crystal  space group  method  calculated G0W0 band gap without excitonic effects [eV]
Sr4Ti3O10  I4/mmm  G0W0@r2SCAN, before the exciton  3.67
spinel magnesium orthogermanate  -  G0W0@r2SCAN, before the exciton  6.57